First-principles data

CsTiO(OH)3 in R-3m by hybrid DFT (HSE06) → formation enthalpy -1.90 eV/atom